Computed values

elementary step HCOOH* → HCOO* + H* on (CH3)3CN-covered Mo(110) with 2.9 preadsorbed (CH3)3CN per nm², 1.75 nm² cell; harmonic transition-state theory on rev-vdW-DF2 (remark: this method missed its lab check on clean surfaces' barriers; any barrier to entering the layer is left out); log10(reaction probability per collision from the gas) at 300 °C, site blocking by the layer ignored 0.0
Rh(CH2CHCH2)(CO)2* dissociation to Rh(CH2CHCH)(CO)2* and H* on the Al/Rh-terminated RhAl(110) surface at a preadsorbed CH3CH(CH2)CH3 coverage of 2.0 nm⁻², 1.01 nm² cell; harmonic transition-state theory on optB88-vdW//rev-vdW-DF2 (remark: the same calculation in rev-vdW-DF2 missed its lab check on clean surfaces' barriers; the barrier may be too high, as the path starts above the reactants' lowest state; may be too fast, as any rise to the separated fragments isn't counted); log10(reaction probability per collision from the gas) at 300 °C, site blocking by the layer ignored 0.0
SiH(CH3)3* decomposition into SiH(CH3)2* and CH3* on the Ru(0001) surface carrying 2.5 acac groups per nm², 1.59 nm² cell, acac: acetylacetonate; harmonic transition-state theory on optB88-vdW//rev-vdW-DF2 (remark: the same calculation in rev-vdW-DF2 missed its lab check on clean surfaces' barriers; the saddle has no imaginary mode on a rigid slab; any barrier to entering the layer is left out; DFT didn't follow the whole path; an earlier saddle may be higher; may be too fast, as any rise to the separated fragments isn't counted); log10(reaction probability per collision from the gas) at 300 °C, site blocking by the layer ignored -8.3
reaction Ir(CH2CHCHCH2)(Cp)* → Ir(CH2CHCCH2)(Cp)* + H* on Ir(111) precovered with 5.6 NH per nm², 1.61 nm² cell; harmonic transition-state theory on RPBE//rev-vdW-DF2 (remark: the layer has a lower arrangement that the search missed; counts from the reactant's rearranged layer; the top may be too high, as its layer is in a higher form than the reactant's; the search may have missed a lower arrangement of the layer; any barrier to entering the layer is left out; may be too fast, as any rise to the separated fragments isn't counted); log10(reaction probability per collision from the gas) at 300 °C, site blocking by the layer ignored -20.1
reaction NiCp(NO)* → Ni(cyclo[CCHCHCHCH])(NO)* + H* on Al-terminated NiAl(100); harmonic transition-state theory on optB88-vdW//rev-vdW-DF2 (remark: the same calculation in rev-vdW-DF2 missed its lab check on barriers; it probably has a faster way to split); log10 of the reactive sticking probability at 300 °C 0.0
reaction Rh(hfac)(CO)2* → Rh(CO)2* + hfac* on Rh(211) precovered with 5.6 Al per nm², 1.78 nm² cell, hfac: hexafluoroacetylacetonate; harmonic transition-state theory on RPBE//rev-vdW-DF2 (remark: may be too fast, as any rise to the separated fragments isn't counted; DFT didn't follow the whole path); log10 of the reactive sticking probability at 300 °C -0.9
SiH3N(CH3)2* → N(CH3)2* + SiH3* on Si-precovered (14.4 nm⁻²) Ru/Si-terminated CsCl-type RuSi(110), 0.97 nm² cell; harmonic transition-state theory on RPBE//rev-vdW-DF2; log10 of the reactive sticking probability at 300 °C -14.3
the reaction Ni(CH2CHCH2)2* → Ni(CH2CHCH2)* + CH2CHCH2* on Ni-terminated δ-Ni2Si(100) (axes b < a < c) precovered with 22.9 Ni per nm², 1.05 nm² cell; harmonic transition-state theory on r²SCAN+rVV10//rev-vdW-DF2 (remark: the same calculation in rev-vdW-DF2 missed its lab check on clean surfaces' barriers; may include the slab's own magnetism; no saddle, as the path falls straight to the products; may be too fast, as any rise to the separated fragments isn't counted); log10 of the reactive sticking probability at 300 °C 0.0
the reaction Al(CH3)2Cl* → Al(CH3)Cl* + CH3* on Al-terminated RuAl(100) precovered with 11.2 CO per nm², 1.07 nm² cell; harmonic transition-state theory on RPBE//rev-vdW-DF2 (remark: the layer rearranges into a higher form than its reference, and a lower one may exist; the barrier may be far too high, as the top wasn't joined to the reactant; no saddle, as the path falls straight to the products; may be too fast, as any rise to the separated fragments isn't counted); log10(reaction probability per collision from the gas) at 300 °C, site blocking by the layer ignored -62.7
reaction Al(N(CH3)2)3* → Al(N(CH3)2)2* + N(CH3)2* on Al-terminated θ-CuAl2(001) precovered with 2.2 acac per nm², 1.83 nm² cell, acac: acetylacetonate; harmonic transition-state theory on optB88-vdW//rev-vdW-DF2 (remark: the same calculation in rev-vdW-DF2 missed its lab check on clean surfaces' barriers; the layer has a lower arrangement that the search missed; the surface itself rearranges; the layer rearranges into a higher form than its reference, and a lower one may exist; may be too fast, as any rise to the separated fragments isn't counted); log10(reaction probability per collision from the gas) at 300 °C, site blocking by the layer ignored -7.6
reaction Si2Cl6* → SiCl2SiCl3* + Cl* on Si-terminated CoSi2(111) precovered with 8.1 Cl per nm², 1.12 nm² cell; harmonic transition-state theory on optB88-vdW//rev-vdW-DF2 (remark: the same calculation in rev-vdW-DF2 missed its lab check on clean surfaces' barriers; the saddle has no imaginary mode on a rigid slab; the surface itself rearranges; the layer rearranges into a higher form than its reference, and a lower one may exist; the saddle is mainly another motion than the bond's breaking; may be too fast, as any rise to the separated fragments isn't counted); log10(reaction probability per collision from the gas) at 300 °C, site blocking by the layer ignored -33.6
decomposition of SiHCl3* to SiCl3* + H* over silicon-terminated TaSi2(10-12) with preadsorbed bromine (7.9 atoms/nm²), 1.53 nm² cell; harmonic transition-state theory on optB88-vdW//rev-vdW-DF2 (remark: the same calculation in rev-vdW-DF2 missed its lab check on clean surfaces' barriers; the layer has a lower arrangement that the search missed; the barrier may be too high, as the path starts above the reactants' lowest state; the surface itself rearranges; the layer rearranges into a higher form than its reference, and a lower one may exist; may include a further rebuilding of the surface; may be too fast, as any rise to the separated fragments isn't counted); log10(reaction probability per collision from the gas) at 300 °C, site blocking by the layer ignored -18.0